Nb2Mo3 [R-3m] by r²SCAN+D3(BJ) => volume 16.3 Å³/atom
Sr2NbSnO6 [I4/m] by PBEsol => volume 13.6 Å³/atom
Rb2PdSe2 [Immm] by PBE0 => volume 29.8 Å³/atom
In4AlGaAs4Sb2 [P1] by r²SCAN+SOC (remark: doubtful: it includes the strain energy of another functional's geometry) => ΔE_f -0.35 eV atom⁻¹
Ga4PAsSb2 [Pmm2], -1.5% uniaxial strain parallel to [010] by PBEsol => E_strained − E_unstrained 1.424 meV per atom, uniaxial stress (tension positive) -1.323 GPa
Cu2HgTiS4 [I-42m] by mBEEF => volume 20.4 Å³/atom
Al2CS [P-4m2] by r2SCAN => lattice parameter a 3.443 angstrom, cell parameter along the c axis 5.131 angstrom, crystallographic density D_x 2.676 g/cm^3, average distance from each atom to its closest neighbor 2.068 angstrom, mean interatomic distance between sulfur and its 4 nearest neighbouring atoms 2.349 angstrom
CoPt8 [I4/mmm] by LDA => mean density of states in a window of roughly ±0.2 eV centred on E_F 1.489 states/eV per atom, degree of spin polarisation around E_F -34.61 %, maximum site-projected spin moment 2.013 μ_B
AlNbO4 [Pnc2], +2.4% uniaxial strain along [100], other dimensions held by HSE06 => frequency of the lowest Γ-point optical mode (negative values denote imaginary frequencies) 139.9 1/cm
HfSn2Te6 [P-3m1], +2% isotropic strain within the (0001) plane by rVV10 => frequency of the lowest Γ-point optical mode (negative values denote imaginary frequencies) 12.97 1/cm
Cu5In [P2/m] by r2SCAN => mean density of states in a window of roughly ±0.4 eV centred on E_F 0.308 states/eV per atom, highest Γ-point phonon frequency of the simulation cell 236.2 1/cm
CaHfIr [P4/nmm] by PET-OMat-S (machine-learned potential) => frequency of the lowest Γ-point optical mode (negative values denote imaginary frequencies) 81.46 1/cm
PtAlSi [P4/nmm] by r2SCAN => phonon contribution to the basal-plane electrical resistivity at 300 K 10.74 μΩ cm, phonon-limited electrical resistivity ρ_c at 300 K 17.82 μΩ cm, electron-phonon mass enhancement parameter λ 0.549, electronic mean free path ℓ at 300 K 9.740 nm
Ta2RhCu [P4/mmm] by r2SCAN => ΔE_f -0.14 eV atom⁻¹
GaAgTe4 [P2/m], under 1 GPa by HSE06 => calculated band gap 0.00 eV
Zr4AgGa [I422], uniaxial strain ∥ [100]: -2.4%, transverse dimensions constant by PBEsol => mean density of states in a window of roughly ±0.2 eV centred on E_F 1.076 states/eV per atom, E_strained − E_unstrained 6.050 meV per atom, uniaxial stress (tension positive) -4.066 GPa
La2ZnCd3 [P-6m2] by PBEsol => volume 24.4 Å³/atom
MgHg4SeTe4 [Imm2] by r2SCAN => crystallographic density D_x 6.934 g/cm^3, average distance from each atom to its closest neighbor 2.787 angstrom, lattice parameter a 4.597 angstrom, cell length b 4.599 angstrom, cell parameter along the c axis 32.08 angstrom, average distance from the Hg site to its 4 nearest neighbors 2.807 angstrom
LuIn2Al [P4/mmm] by HSE12s => B_0 64 GPa
Na3MoO3F3 [R3] by HSE06 => calculated lowest direct band-gap energy E_dir 5.750 eV
RbCaAt3 [P63/mmc] by DD-r²SCANH => calculated band gap 4.49 eV
Sn2GeSi [P3m1], -0.75% isotropic strain within the (11-20) plane by HSE12s => mean density of states in a window of roughly ±0.2 eV centred on E_F 0.150 states/eV per atom, Fermi-surface average of v_F 4.353 10⁵ m/s
NbGaF6 [P312] by rMS-RPBEl => ΔE_f -2.61 eV atom⁻¹
Hg2Zn4SeTe5 [P3m1] by B3PW91 => calculated band gap 0.99 eV